The Zr_i defect in monoclinic ZrO2 (charge -1, spin 1/2, about C1 symmetry, nucleus: Zr with 7 O at 2.10 to 2.36 Å and 1 Zr at 2.63 Å, 5.11 Å from the atom with the most spin) was studied in r2SCAN on HSE06 geometries (remark: hardly checked against measurements for such a metal; the orbital term is left out, and may be large; the isotropic part lacks core polarization; in a test radical the isotropic part was over 25% off the all-electron value), where its ⁹¹Zr anisotropic hyperfine coupling constant b (A∥ = a + 2b) equals -4.60 MHz.